First-principles data

Task: estimate the r2SCAN+rVV10 result for Cmcm CaTi2O4(001) on Fm-3m Au(111).
Answer: separation work 2.04 J/m^2, shortest interfacial contact distance 2.87 angstrom and CPD -2.59 eV

Q: What does r2SCAN+rVV10 with HSE06 band edges give for a Ni₃Si(100) [Pm3̄m] contact to Ca₂Sn(100) [Pnma] (remark: this method failed a lab check: a barrier's change between two metals on one substrate)?
A: The Ec − EF at the interface is 0.0854 eV and the EF − Ev at the interface is 0.294 eV.

Task: estimate the r2SCAN+rVV10 with HSE06 band edges result for DyCl₃(001) [Cmcm] deposited on Ge(100) [Fd3̄m] (remark: 4f levels left out).
Answer: valence band offset (DyCl₃ relative to Ge) -3.67 eV and conduction band offset (DyCl₃ relative to Ge) 0.443 eV

Q: What does r2SCAN+rVV10 give for Cu(001)/BaO-ended BaZrO₃(001) (remark: this method failed a lab check: a work of adhesion's change between two substrates)?
A: The ideal work of separation (W_sep) is 0.840 J/m^2, the effective work of adhesion min(W_sep, 2γ_metal) is 0.841 J/m^2 and the contact angle θ is 126 deg.

Task: estimate the r2SCAN+rVV10 result for the PtCoO₂(011̄2) [R3̄m]/ZnGeAs₂(101) [I4̄2d] interface (remark: this method failed a lab check: work of separation).
Answer: separation work 1.32 J/m^2

Task: estimate the r2SCAN+rVV10 with HSE06 band edges result for ML phosphorene/Td-WTe₂ (remark: this method failed a lab check: a barrier's change between two contacts, against spectra).
Answer: Ec − EF at the interface 0.875 eV and EF − Ev at the interface 0.642 eV

Task: estimate the r2SCAN+rVV10 result for the OsAl₂(001) [I4/mmm]/CuInS₂(110) [I4̄2d] interface.
Answer: separation work 1.71 J/m^2, shortest interfacial contact distance 2.29 angstrom and interface dipole (ID) -1.38 eV

Q: What does DFT (r2SCAN) give for orthorhombic Hf1 Rb2 S3 (No. 62)?
A: The cell volume per atom is 30.9 A^3/atom.

Task: estimate the DFT (r2SCAN) result for orthorhombic Au3 Ca2 La1 (No. 65).
Answer: shear modulus G 24 GPa and Young's modulus (Y) 64 GPa

Task: estimate the r2SCAN+rVV10 result for the Ti₄O₅(100) [I4/m]/Ru(101̄0) [P6₃/mmc] interface.
Answer: separation work 3.88 J/m^2, shortest interfacial contact distance 2.08 angstrom and CPD -2.33 eV

Q: What does r2SCAN+rVV10 give for the Nb₃Pt(110) [Pm3̄n]/RbYS₂(101̄4) [R3̄m] interface (remark: this method failed a lab check: work of separation)?
A: The separation work is 1.53 J/m^2.

Task: estimate the r2SCAN+rVV10 with HSE06 band edges result for TlBiTe₂(0001) [R3̄m] deposited on Al₂O₃(0001) [R3̄c].
Answer: valence band offset (TlBiTe₂ relative to Al₂O₃) 2.16 eV and conduction band offset (TlBiTe₂ relative to Al₂O₃) -5.84 eV

Q: What does r2SCAN+rVV10 give for the GeTe(100) [Fm3̄m]/AlP(110) [F4̄3m] interface?
A: The separation work is 0.710 J/m^2, the shortest interfacial contact distance is 2.43 angstrom and the interface dipole (ID) is -0.411 eV.

Q: What does r2SCAN+rVV10 give for the HfS₃(001) [P2₁/m]/C(100) [Fd3̄m] interface, fit 3?
A: The shortest interfacial contact distance is 1.80 angstrom and the interface dipole (ID) is -0.299 eV.

Task: estimate the HSE06 with spin–orbit coupling result for AlAs/In0.125Al0.75Ga0.125As on GaAs(110).
Answer: conduction band offset (In₀.₁₂₅Al₀.₇₅Ga₀.₁₂₅As relative to AlAs) 0.0599 eV, valence band offset (AlAs relative to In₀.₁₂₅Al₀.₇₅Ga₀.₁₂₅As) -0.229 eV, calculated Eg(AlAs) 1.97 eV and calculated Eg(In₀.₁₂₅Al₀.₇₅Ga₀.₁₂₅As) 1.80 eV

Task: estimate the DFT (r2SCAN) result for tetragonal Cu6 Ge2 Y1 (113) (No. 123).
Answer: γ_surf 1.29 J/m^2